Calculated properties

Crystal; Space group; System; Method; Remark; Static dielectric constant; measured
Zn2SiO4; I-42d; at 6 GPa; r2SCAN meta-GGA; -; 10; Zn2SiO4 (willemite, R-3) at ambient pressure: static permittivity 6.6 (ceramic, millimetre-wave frequency)
InGaAs₂O₈; P1̄, #2; -; DFT (PBEsol); doubtful; 19; -
Rb₄ClBr₃; Pm3̄m, #221; -; r2SCAN meta-GGA; -; 5; RbCl0.25Br0.75 (alloy, Fm-3m): static permittivity 5.08 (single crystal, 298 K)
Cs₃RbK₂Au₃Cl₃; Cm, #8; -; r2SCAN meta-GGA; -; 6; -
NaCd₂InSe₄; I4̄2m, #121; -; r²SCAN+D4; -; 9; -
ZnSc₂SnN₄; I4̄, #82; -; r2SCAN meta-GGA; -; 12; -
YAl₃O₆; R3, #146; -; r²SCAN+D3(BJ); -; 13; -
Cd6SeTe5; P-4m2; -; DFT (PBEsol); doubtful; 12; -
Cs₂SeI₄; I4/mmm, #139; -; r²SCAN+D4; -; 7; -
BaTe; P6₃/mmc, #194; at a pressure of 1.5 GPa; r2SCAN meta-GGA; -; 11; -
LiYS2; I-42d; -; DFT (PBEsol); -; 7; -
LaGaSe₂; Pmn2₁, #31; -; DFT (PBEsol); -; 26; -
BaCa₂S₃; Immm, #71; -; DFT (PBEsol); -; 16; -
Hf₂ZrGeO₈; C222, #21; -; DFT (PBEsol); -; 14; -
Sr₂ScTaO₆; I4/m, #87; -; DFT (PBEsol); -; 38; -
SrAlGaGe₂O₈; P3, #143; -; r2SCAN meta-GGA; -; 9; -
BeCdO₂; Pmn2₁, #31; -; PBEsol+D3(BJ)-ATM; -; 12; -
MgCdSn₂O₆; Pm, #6; -; DFT (PBEsol); -; 9; -
BaNiF6; R-3m; +1% uniaxial strain along [1-100]; DFT (PBEsol); -; 10; -
MgHfIrIn; F4̄3m, #216; -; r2SCAN meta-GGA; -; 34; -
Sr₂OI₂; Ibam, #72; under biaxial strain of +1% in the (100) plane; DFT (PBEsol); -; 11; -
Al₃In₂As₅; Imm2, #44; -; DFT (PBEsol); doubtful; 14; -
BaMgS₂O₈; P3̄m1, #164; -; DFT (PBEsol); -; 7; -
Rb₄SeTe; R3̄m, #166; under biaxial strain of -3.6% in the (112̄0) plane; r2SCAN meta-GGA; -; 6; -